{"compound": "TeSe", "space_group": "Cmcm", "method": "DFT (PBEsol)", "remark": "doubtful", "E − E(P4/mmm ordering) [meV per atom]": -18.98}
{"compound": "ScGaN2", "space_group": "Imma", "method": "DFT (PBEsol)", "E − E(P4/mmm ordering) [meV per atom]": -31.19}